Computed values

compound, space group, functional, G-modulus [GPa], modulus of elasticity [GPa], experimental value
LiRu3Al4, Pmmm, r²SCAN, 98, 246, -
triclinic Ba₃Ni₆V₂O₈(AsO₄)₄, "P1, triclinic", r2SCAN+U+rVV10, 49, 121, -
trigonal HfZr₂N₂, "P-3m1, trigonal", r2SCAN+rVV10, 63, 171, -
tetragonal RbBa₄Sb₃O, "I4/mcm, tetragonal", r2SCAN+rVV10, 18, 45, -
Ho2TeS2, Immm, r²SCAN, 26, 68, -
orthorhombic Y₅Si₂As₂, "Cmce, orthorhombic", r²SCAN, 42, 107, -
tetragonal Cs₂InCl₅, "P4/mmm, tetragonal", r2SCAN+rVV10, 8, 20, -
orthorhombic HoNiHg, "Cmcm, orthorhombic", r²SCAN, 34, 89, -
TiNi, P-3, r²SCAN, 41, 114, "TiNi (austenite, Pm-3m): Young's modulus 83 GPa (approximate); TiNi (phase not stated): shear modulus 27 GPa (parent (austenite) phase)"
trigonal ScSiSe₃, "P-31m, trigonal", r²SCAN, 15, 36, -
orthorhombic Hf₂AlSi₂, "Immm, orthorhombic", r²SCAN, 88, 220, -
TlScTe2, R-3m, r²SCAN, 22, 56, -
orthorhombic ZnSiN₂, "Pna2₁, orthorhombic", r2SCAN+rVV10, 126, 318, -
cubic Sc₂PtSi, "Fm-3m, cubic", r²SCAN, 24, 69, -
cubic HfW₂O₈, -, r²SCAN, 34, 93, -
Cu2CdSnSeS3, Cm, r²SCAN, 25, 66, -
hexagonal TbNi₄Cu, "P-6m2, hexagonal", r²SCAN, 73, 189, -
orthorhombic Sr₂HfS₄, "Pbam, orthorhombic", r2SCAN+rVV10, 33, 84, -
hexagonal Lu₅Si₃, "P6₃/mcm, hexagonal", r²SCAN, 68, 162, -
trigonal ZnMnB₄C₁₆N₁₆, "P-3m1, trigonal", r2SCAN+rVV10, 8, 20, -
V16TeSe15, Fmm2, r²SCAN, 51, 127, -
orthorhombic Ag₂SiO₃, "P2₁2₁2₁, orthorhombic", r²SCAN, 19, 55, -
tetragonal CdBe₄Te₅, "I-4, tetragonal", r²SCAN, 34, 84, -
6H-BaFeO₃, "P6₃/mmc, hexagonal", r2SCAN+rVV10, 83, 210, -
orthorhombic Tb₃P₂S, "Immm, orthorhombic", r2SCAN+rVV10, 68, 165, -
monoclinic La₄PtCu₃, "Pm, monoclinic", r²SCAN, 14, 38, -
monoclinic Ca₃ZnNi₄(SO₄)₈, "C2/m, monoclinic", r2SCAN+U, 40, 102, -
tetragonal ZrAuGa₂, "P4/mmm, tetragonal", r2SCAN+rVV10, 56, 148, -
tetragonal AgFeS₂, "I-42d, tetragonal", r²SCAN, 16, 45, -
orthorhombic CaGa₂Te₄, "Cccm, orthorhombic", r2SCAN+rVV10, 18, 45, -
BiTi2O6, P-31m, r²SCAN, 31, 87, -
orthorhombic Y₂AgTe, "Cmcm, orthorhombic", r2SCAN+rVV10, 30, 79, -